Computed values

Formula; Symmetry; Case; Theory; Remark; Result; lab value
Y4Sb3Bi; Cmmm; -; PET-OMat-S (machine-learned potential); -; formation energy per atom -1.1 eV atom⁻¹; -
Hf2BAs; Cmcm, #63; -; SCAN+rVV10; -; near-Fermi-level density of states (DOS, window half-width ≈ 0.2 eV) 0.332 states/eV per atom; -
Sn2Si5C4Ge3; R3m, #160; under 0.5 GPa pressure; TM; -; near-Fermi-level density of states (DOS, window half-width ≈ 0.4 eV) 0.190 states/eV per atom; -
C38H22; P21/c; -; TASK; doubtful: the result may have an error that comes from the set-up or the analysis; m_e* 3.80 m0; -
MgSnO3; R32; -; DFT (PBEsol); -; "ρ 5.607 g cm⁻³; mean nearest-neighbor separation 2.046 Å; a-axis length 5.256 Å; lattice constant c 14.19 Å; average distance from the Mg site to its 6 nearest neighbors 2.119 Å"; -
Zr6Mo; R-3; -; r2SCAN meta-GGA; -; near-Fermi-level density of states (DOS, window half-width ≈ 0.2 eV) 1.185 states/eV per atom; -
Sn5S2SeTe2; I4mm, #107; under 2 GPa pressure; r2SCAN meta-GGA; -; "a-axis length 4.265 Å; lattice constant c 30.59 Å; ρ 5.922 g cm⁻³; mean nearest-neighbor separation 2.810 Å; average distance from the Sn site to its 6 nearest neighbors 3.039 Å"; -
Co3Al; Pm-3m, #221; -; PBEsol+DMFT; -; "maximum dynamically screened moment of a d shell in the paramagnetic state 0.562 μ_B; maximum short-time (τ = 0) d-shell moment 1.504 μ_B; mass enhancement m*/m 1.991"; -
Ga2Al2In2Te5Se; Cm, #8; [010] axis strained uniaxially by +4.5%; HSE06+D3; -; "maximum first-shell bond length around gallium 2.721 Å; mean lateral strain ε_lat -1.460 %"; -
ScHg2RbTe4; I222, #23; -; HLE16; -; m_e* 1.17 m0; -
aluminum selenide; Pna2_1, #33; [100] axis strained uniaxially by -1.6%; r2SCAN meta-GGA; -; "a-axis length 6.459 Å; lattice constant b 11.09 Å; lattice constant c 12.17 Å; ρ 4.433 g cm⁻³; mean nearest-neighbor separation 2.408 Å; smallest first-neighbour distance of selenium 2.347 Å"; unstrained Al2Se3 (α): density 3.91 g/cm³
AlIn2SbAs2; P-3m1, #164; -; revTPSS; doubtful: it includes the strain energy of another functional's geometry; formation energy per atom -0.1 eV atom⁻¹; -